{"formula": "rock salt AlN with Be on 16.7% of the cation sites and Ge on 16.7% of the cation sites", "case": "stress-free, one quasi-random Al32Be8Ge8N48 cell", "xc": "PBEsol", "remark": "the same calculation in r2SCAN+rVV10 missed its lab check", "ΔE vs. wurtzite (B4) [meV per formula unit]": 401.7}
{"formula": "rs-ZnO with 4.17% Ge and 4.17% charge-compensating vacancies on the cation sites", "case": "relaxed lattice parameters and positions (zero stress), one Zn₄₄Ge₂O₄₈ SQS, no configurational averaging", "xc": "HSE06 on r²SCAN+rVV10 geometries", "remark": "the same calculation in r2SCAN+rVV10 missed its lab check", "ΔE vs. wurtzite (B4) [meV per formula unit]": 196.0}
{"formula": "layered hexagonal (held flat) Zn0.67Mg0.33O with Si on 2.08% of the cation sites and compensating vacancies on 2.08% of the cation sites", "case": "stress-free, one quasi-random Zn30Mg16SiO48 cell", "xc": "LDA", "remark": "not checked against measurements", "ΔE vs. wurtzite (B4) [meV per formula unit]": 35.9}
{"formula": "layered hexagonal phase of ZnO containing lithium at 8.33% and yttrium at 8.33% of the cation sites, constrained to stay flat", "case": "relaxed lattice parameters and positions (zero stress), one Zn₄₀Li₄Y₄O₄₈ SQS, no configurational averaging", "xc": "r²SCAN", "remark": "not checked against measurements", "ΔE vs. wurtzite (B4) [meV per formula unit]": 71.3}
{"formula": "Mg+Sn co-substituted rocksalt GaN (cation-site fractions: 12.5% Mg, 12.5% Sn)", "case": "relaxed lattice parameters and positions (zero stress), one Ga₃₆Mg₆Sn₆N₄₈ SQS, no configurational averaging", "xc": "r²SCAN", "remark": "the same calculation in r2SCAN+rVV10 missed its lab check", "ΔE vs. wurtzite (B4) [meV per formula unit]": 677.5}
{"formula": "rock salt Zn0.67Mg0.33O with Ce on 4.17% of the cation sites and compensating vacancies on 4.17% of the cation sites", "case": "stress-free, one quasi-random Zn28Mg16Ce2O48 cell", "xc": "r²SCAN+rVV10", "remark": "this method missed its lab check", "ΔE vs. wurtzite (B4) [meV per formula unit]": -19.6}
{"formula": "layered hexagonal phase of GaN containing beryllium at 12.5% and germanium at 12.5% of the cation sites, constrained to stay flat", "case": "relaxed lattice parameters and positions (zero stress), one Ga₃₆Be₆Ge₆N₄₈ SQS, no configurational averaging", "xc": "LDA", "remark": "not checked against measurements", "ΔE vs. wurtzite (B4) [meV per formula unit]": 452.2}
{"formula": "Mg+Ge co-substituted rocksalt AlN (cation-site fractions: 8.33% Mg, 8.33% Ge)", "case": "relaxed lattice parameters and positions (zero stress), one Al₄₀Mg₄Ge₄N₄₈ SQS, no configurational averaging", "xc": "PBEsol", "remark": "the same calculation in r2SCAN+rVV10 missed its lab check", "ΔE vs. wurtzite (B4) [meV per formula unit]": 223.3}
{"formula": "cubic zinc-blende AlN with 12.5% of the cations substituted by Mg and 12.5% by Ge", "case": "relaxed lattice parameters and positions (zero stress), one Al₃₆Mg₆Ge₆N₄₈ SQS, no configurational averaging", "xc": "PBEsol", "remark": "not checked against measurements", "ΔE vs. wurtzite (B4) [meV per formula unit]": 10.4}
{"formula": "zinc blende ZnO with Li on 4.17% of the cation sites and compensating vacancies on 2.08% of the O sites", "case": "stress-free, one quasi-random Zn46Li2O47 cell", "xc": "r²SCAN+rVV10", "remark": "not checked against measurements", "ΔE vs. wurtzite (B4) [meV per formula unit]": 17.6}
{"formula": "zinc blende GaN with Be on 16.7% of the cation sites and Zr on 16.7% of the cation sites", "case": "stress-free, one quasi-random Ga32Be8Zr8N48 cell", "xc": "r²SCAN+rVV10", "remark": "not checked against measurements; sensitive to the k-mesh or electronic state", "ΔE vs. wurtzite (B4) [meV per formula unit]": 25.8}
{"formula": "layered hexagonal (held flat) GaN with Li on 16.7% of the cation sites and Nb on 16.7% of the cation sites", "case": "stress-free, one quasi-random Ga32Li8Nb8N48 cell", "xc": "PBEsol", "remark": "not checked against measurements; a structure has almost no gap, so the k-mesh may be too coarse", "ΔE vs. wurtzite (B4) [meV per formula unit]": 149.7}
{"formula": "Li-doped rocksalt Zn₀.₆₇Mg₀.₃₃O with 4.17% cation substitution and charge-compensating vacancies on 2.08% of the oxygen sites", "case": "relaxed lattice parameters and positions (zero stress), one Zn₃₀Mg₁₆Li₂O₄₇ SQS, no configurational averaging", "xc": "r²SCAN+rVV10", "remark": "this method missed its lab check", "ΔE vs. wurtzite (B4) [meV per formula unit]": -14.7}
{"formula": "cubic zinc-blende AlN with 12.5% of the cations substituted by Ga and 12.5% by Lu", "case": "relaxed lattice parameters and positions (zero stress), one Al₃₆Ga₆Lu₆N₄₈ SQS, no configurational averaging", "xc": "PBEsol", "remark": "not checked against measurements", "ΔE vs. wurtzite (B4) [meV per formula unit]": 45.2}
{"formula": "rs-Zn₀.₆₇Mg₀.₃₃O with 8.33% In and 4.17% charge-compensating vacancies on the cation sites", "case": "relaxed lattice parameters and positions (zero stress), one Zn₂₆Mg₁₆In₄O₄₈ SQS, no configurational averaging", "xc": "LDA", "remark": "the same calculation in r2SCAN+rVV10 missed its lab check", "ΔE vs. wurtzite (B4) [meV per formula unit]": -17.8}
{"formula": "Mg+Mo co-substituted rocksalt GaN (cation-site fractions: 12.5% Mg, 4.17% Mo)", "case": "relaxed lattice parameters and positions (zero stress), one Ga₄₀Mg₆Mo₂N₄₈ SQS, no configurational averaging", "xc": "r²SCAN", "remark": "the same calculation in r2SCAN+rVV10 missed its lab check", "ΔE vs. wurtzite (B4) [meV per formula unit]": 679.5}
{"formula": "rock salt GaN with Zn on 12.5% of the cation sites and Ge on 12.5% of the cation sites", "case": "stress-free, one quasi-random Ga36Zn6Ge6N48 cell", "xc": "r²SCAN+rVV10", "remark": "this method missed its lab check", "ΔE vs. wurtzite (B4) [meV per formula unit]": 812.3}
{"formula": "Mg+Zr co-substituted rocksalt AlN (cation-site fractions: 25% Mg, 25% Zr)", "case": "relaxed lattice parameters and positions (zero stress), one Al₂₄Mg₁₂Zr₁₂N₄₈ SQS, no configurational averaging", "xc": "r²SCAN", "remark": "the same calculation in r2SCAN+rVV10 missed its lab check", "ΔE vs. wurtzite (B4) [meV per formula unit]": -39.9}
{"formula": "rock salt ZnO with Li on 16.7% of the cation sites and In on 16.7% of the cation sites", "case": "stress-free, one quasi-random Zn32Li8In8O48 cell", "xc": "HSE06 on r²SCAN+rVV10 geometries", "remark": "the same calculation in r2SCAN+rVV10 missed its lab check", "ΔE vs. wurtzite (B4) [meV per formula unit]": 86.6}
{"formula": "Sr+Zr co-substituted rocksalt GaN (cation-site fractions: 4.17% Sr, 4.17% Zr)", "case": "relaxed lattice parameters and positions (zero stress), one Ga₄₄Sr₂Zr₂N₄₈ SQS, no configurational averaging", "xc": "HSE06 on r²SCAN+rVV10 geometries", "remark": "the same calculation in r2SCAN+rVV10 missed its lab check", "ΔE vs. wurtzite (B4) [meV per formula unit]": 826.5}